DFT results

formula & case & theory & remark & mean length of the stretching bonds [Å] \\
\hline
α-cristobalite SiO$_2$(101) slab bearing 4.9 single silanols (≡Si-OH) per square nanometer of surface & band of the La-O stretch of OH bonded to La (one mode per cell) at the reacting site after the step La-O-H* + HfCl4 → La-O-HfCl3* + HCl (earlier: LaCp3 binds at O-H and loses Cp as CpH, then H2O replaces the grafted group's Cp with OH, releasing CpH (twice)), supercell cross-section 1.6 nm² & rev-vdW-DF2 & the product may have lower forms & 2.244 \\